DFT results

When S at the Σ11 (332)[1-10] symmetric tilt grain boundary in fcc Cu (interstitial, 0.83 solute atoms per nm²) is calculated with DFT (r2SCAN), the shortest S-Cu distance is 2.23 Å, the Bader charge of the S solute is -0.83 e and the expansion normal to the boundary, relative to the clean one is 0.09 Å.